Computed values

| Formula | Symmetry | Case | Theory | Remark | Defect formation enthalpy ΔHf [eV] |
|---|---|---|---|---|---|
| Pt4NiCuAl9 | Cm | neutral Al vacancy (site 1 of 9), 45-atom cell, from the pure elements | PBEsol | doubtful | 1.60 |
| Nb-W-Cr compound NbWCr2 | P4/mmm, tetragonal | neutral Vac_Cr, 32-atom supercell, referenced to the pure elements | MACE-MPA-0 (machine-learned potential) | - | 2.39 |
| BaFeIO6 | P312, trigonal | neutral I_i, 27-atom supercell, referenced to the pure elements | HSE06 | not the ground state; doubtful: it includes the strain energy of another functional's geometry | 3.80 |
| Ti8C4O3 | C2/m | neutral C interstitial, 30-atom cell, from the pure elements | MACE-MPA-0 (machine-learned potential) | - | -1.69 |
| Y2Nb2C3 | P-1 | neutral C vacancy (next to 3 Nb and 3 Y), 35-atom cell, from the pure elements | HSE06 | doubtful: it includes the strain energy of another functional's geometry | 2.13 |
| Ba-In-Ga compound Ba3In3Ga2 | P63/mmc, hexagonal | neutral Vac_In, 32-atom supercell, referenced to the pure elements | r²SCAN+SOC | doubtful: it includes the strain energy of another functional's geometry | 1.68 |
| HfRh6Si4 | P-6m2 | neutral Si vacancy (9-fold site), 33-atom cell, from the pure elements | TM | doubtful: it includes the strain energy of another functional's geometry | 4.29 |
| barium strontium telluride BaSrTe2 | P4/mmm, tetragonal | neutral Sr_Ba, 32-atom supercell, referenced to the pure elements | PBEsol | - | 0.05 |
| Nb-Mn-Rh compound NbMnRh6 | P4/mmm, tetragonal | neutral Vac_Mn, 32-atom supercell, referenced to the pure elements | SOGGA | doubtful: it includes the strain energy of another functional's geometry | 2.93 |
| potassium lutetium oxide KLuO2 | R-3m, rhombohedral | neutral Vac_O, 28-atom supercell, referenced to the pure elements | r²SCAN | - | 7.10 |
| tantalum tungsten titanium carbide Ta3WTi2C6 | P-1, triclinic | neutral W_Ti, 24-atom supercell, referenced to the pure elements | HSE06 | doubtful: it includes the strain energy of another functional's geometry | 2.55 |
| La-Ir-Co-Al compound LaIr2CoAl4 | R-3m, rhombohedral | neutral Vac_Al (13-fold site), 32-atom supercell, referenced to the pure elements | r²SCAN | - | 3.75 |
| Rb2Na3Br5 | C2/m | neutral Rb vacancy, 30-atom cell, from the pure elements | PBEsol | - | 4.71 |
| Sn2SSe3 | P3m1 | neutral Sn-on-S antisite (site 1 of 2), 36-atom cell, from the pure elements | PBEsol+D3 | doubtful: it includes the strain energy of another functional's geometry | 1.23 |
| GeSi4 | I41/a | neutral Si vacancy, 40-atom cell, Si-rich | LDA | doubtful: it includes the strain energy of another functional's geometry | 3.60 |
| K2PbSSe | P-1, triclinic | neutral S_Se, 30-atom supercell, referenced to the pure elements | LDA | doubtful: it includes the strain energy of another functional's geometry | -0.09 |